Simulation summary

## gallium aluminum arsenide Ga4AlAs5 [Imm2, #44]
GGA-PBEsol results
unit cell dimension a: 4.028 angstrom
lattice parameter b: 20.11 angstrom
unit-cell parameter c: 5.682 angstrom
mass per unit volume: 4.909 g/cc
average nearest-neighbour interatomic distance: 2.461 angstrom
minimum first-shell distance around Ga: 2.463 angstrom